We ran r2SCAN on the (11-20) SiGe surface in P-6m2 (hydrogen-terminated film, 7.8 Å thick) and found that its EA is 3.16 eV.
We ran MACE-MPA-0 (machine-learned potential) on the (100) surface of WAs2 (tungsten diarsenide) in C2/m (d_slab = 11.9 Å) and found that its surface energy γ is 1.27 J m⁻².
We ran revTPSS on the Al_Si defect in SnSiO4 in Pc (on 1 of 4 sublattice sites) (remark: doubtful) and found that its calculated max. energy gap near EF is 1.375 eV.
We ran r2SCAN+D3(BJ)-ATM on a neutral Hg vacancy in Cd3HgSTe2Se in Cm (32-atom cell, from the pure elements) (remark: doubtful: it includes the strain energy of another functional's geometry) and found that its energy of formation is 2.31 eV.